Calculated properties

According to r2SCAN ΔSCF on r2SCAN+rVV10 geometries, an F atom (in C4F6; bonded to C; F-C 1.34 Å; one of 3 alike) of reacted hexafluorobutadiene (inserted into a surface Ge-Si bond) on H-terminated Si₀.₅Ge₀.₅(100)-(2×1) (one H per dimer atom) (adsorbed at a surface density of 0.82 × 10¹⁴ per cm²) (remark: its lab check passed, but had no case like this; one random arrangement of the alloy; other products may be lower) has a F 1s BE (vs. E_vac of the adsorbate-free surface, one-point calibration to experiment) of 691.99 eV.
At the HSE06-D3(BJ)//r2SCAN+rVV10 level, the reaction [C6H6N]* + MoOCl4 → Cl* + [C6H6N]MoOCl3 at a full inhibitor layer of aniline (bound by aniline + OH* → C6H6N* + H2O; 4.5 per nm²) on amorphous Al₂O₃ surface bearing 7.2 OH groups per nm² (1.11 nm² periodic slab model) (remark: not checked against measurements; in the adsorbed product the ligand only bridges to the surface; its electronic state is in doubt; one patch of a glass that a learned potential made; the slab has a lower form) shows a reaction energy from the separated reactants to the adsorbed products of 2.08 eV.
At the optB88-vdW//r2SCAN+rVV10 level, the reaction Ru(tmm)(CO)3 → Ru(tmm)(CO)3* (between the inhibitors; Ru(tmm)(CO)3 = tricarbonyl(trimethylenemethane)ruthenium) at a full inhibitor layer of 1,2,4-triazole (bound by triazole → C2H3N3*; 3.8 per nm²), less one molecule per cell, on Ru (0001), bare (1.57 nm² periodic slab model) (remark: not checked against measurements; the inhibitors move aside, over an unknown barrier; the top may be a constrained point on the way into the layer) shows a ΔE_TS (vs. separated reactants) of -0.40 eV and an activation barrier relative to the adsorbed state of 0.52 eV.
According to r2SCAN with HSE06 band edges, Cu replacing Ti in tetragonal BaTiO₃ (space group P4mm) (at the chemical-potential limit giving the lowest formation energy, Δμ(Cu) = -0.47 eV, Δμ(Ti) = -8.88 eV (elemental references)) (remark: the perfect host is probably unstable at 0 K; not checked against measurements) has a formation energy at the VBM for charge state -1 of 2.43 eV, a formation energy at the VBM for charge state -2 of 3.62 eV, a formation energy at the VBM for charge state -3 of 6.22 eV and a defect formation energy at mid-gap of 0.31 eV.
At the TASK level, interstitial H near the interface of amorphous Al2O3 on amorphous In3GaZn2O8 (3.6 Å into the amorphous In3GaZn2O8 from interface 2, bonded to 1 O at charge +1, bonded to 1 In + 1 Zn at charge -1) (remark: one site in one model; shallow levels aren't counted) shows a charge state stable throughout the band gap of amorphous In₃GaZn₂O₈ of 1 e.
At the r2SCAN-D4//ωB97X-D3(BJ) level, the gas-phase ion-pair formation e⁻ + i-C3F7 → CF3CCF3⁺ (rearranged) + F⁻ + e⁻ (parent molecule: heptafluoroisopropyl radical) (remark: not checked against measurements) shows a 0 K thermochemical threshold energy of 9.83 eV.
At the DFT-r2SCAN level, the bcc W(110) / 7 atomic planes of N-terminated rock-salt TiN(111) / bcc Mo(110) junction (lowest layer listed first, matched at 10:9:10 surface cells, strain within 1.1%, close-packed rows parallel) (remark: this method missed its lab check; an idealized interface) shows an ideal work of adhesion between the TiN layer and the tungsten below it of 4.52 J/m^2 and an adhesion energy between the TiN and the upper Mo of 4.59 J/m^2.
According to DFT-r2SCAN, Ga-substituted wurtzite AlN (66.7% cation-site substitution) (zero stress, one Ga₃₂Al₁₆N₄₈ SQS supercell, coherent switching path through the planar layered-hexagonal structure) has a spontaneous polarization P_s (half the switched charge along c) of 134.7 μC/cm2.
At the DFT-PBEsol level, Ru in an interstitial position in diamond-cubic Ge (at the energy minimum of the migration path) (remark: the same calculation in r2SCAN missed its lab check) shows a triply degenerate eigenvalue of the elastic dipole tensor (q = 0, > 0 for dilatation of the crystal) of 2.7 eV.
According to DFT-r2SCAN, a complex of substitutional Si and a single vacancy in fcc Ir (at the energy minimum of the migration path) (remark: the same calculation in PBEsol missed its lab check) has a minimum principal component of the elastic dipole tensor (positive = expansive) of -17.0 eV, a second-largest principal component of the elastic dipole tensor (positive if the defect expands the lattice) of -15.8 eV and a largest principal value of the elastic dipole tensor (positive for lattice expansion) of -15.4 eV.
According to r2SCAN+rVV10, zinc- and titanium-codoped wurtzite AlN, with 25% and 25% of cation sites occupied, respectively (zero stress, one Al₂₄Zn₁₂Ti₁₂N₄₈ special quasirandom structure (SQS)) (remark: this method missed its lab check) has an electromechanical coupling coefficient k_t² of 7.5 %.
According to r2SCAN with semicore states, a Ga atom (bonded to 4 O at 1.82 to 1.88 Å) (the 3rd highest in coupling of 3 such) in amorphous In-Ga mixed oxide with a molar In-to-Ga ratio of 1:5 (sample 1, generated by quenching, no defect introduced) (remark: such values missed their lab check; a learned potential made the glass) has a nuclear quadrupole coupling constant C_Q of ⁷¹Ga of -22.0 MHz.
At the DFT (LDA) level, Si-doped wurtzite GaN with Si on 6.25% of cation sites and charge-compensating vacancies on 2.08% of cation sites (zero stress, one Ga₄₄Si₃N₄₈ special quasirandom structure (SQS), single-domain) (remark: not checked against measurements) shows an e33 piezoelectric coefficient of 0.84 C/m², an e31 piezoelectric coefficient of -0.45 C/m², an e15 piezoelectric coefficient of -0.33 C/m² and an e31,f of -0.65 C/m².
According to r2SCAN ΔSCF, an Al atom (bonded to 8 Ti at 2.66 to 2.78 Å and 1 La at 3.31 Å; bonded to the added La; 0.4 Å into the electrode from the electrode's outer plane) at La on Hf's site (2.8 Å into the monoclinic HfO2(001) from the electrode's outer plane) in a stack of monoclinic-phase HfO₂(001) capacitor with Ti₃AlC(001) electrodes (remark: atoms' shifts narrowly missed their lab check; one small model of the interface; the stack's own moments are left out; the frozen core made Al's shifts 12% off in test molecules) has an Al 2p CLS vs. the average BE in the defect-free electrode interior of -0.66 eV.
According to HISS, a N-on-Ga antisite defect in wurtzite GaN (net spin moment: 1 μB for charge -1, 2 μB for charge -2) (remark: the spin is unsure; this method missed its lab check) has a transition level ε(−1/−2) measured from the VBM of 2.88 eV and a transition level ε(−1/−2) measured down from the CBM of 1.17 eV.
At the rev-vdW-DF2 level, the reaction BHBr2* → BHBr* + Br* on Mo(110) (remark: this method missed its lab check; the saddle is mainly another motion than the bond's breaking) shows an activation energy from the adsorbed reactant of 0.01 eV and a transition-state level on the energy profile, with the gas-phase reactant as zero of -2.77 eV.